Computed values

1. HfZr3Pd2 (P4mm): r2SCAN density of states within about 0.2 eV of the Fermi level 0.660 states/eV per atom
2. ordered Mg0.25Cd0.75Te0.75Se0.25 (R3m): PBEsol0 computed band gap 2.32 eV
3. Cl2CsF2In (P4/mmm): PET-MAD-S 1.6 (machine-learned potential) elastic constant C44 13.11 GPa, Poisson's ratio (Hill average) 0.304, longitudinal speed of sound in a polycrystal 4.179 km/s, transverse speed of sound in a polycrystal 2.218 km/s, elastic Debye temperature 251.3 K
4. Ta3Nb5Pt2 (Amm2), +1.2% shear strain between [010] and [100]: r2SCAN mean distance to the nearest neighbour 2.769 Å, shortest distance from Pt to its first shell of neighbours 2.737 Å, longest distance from Pt to its first shell of neighbours 3.055 Å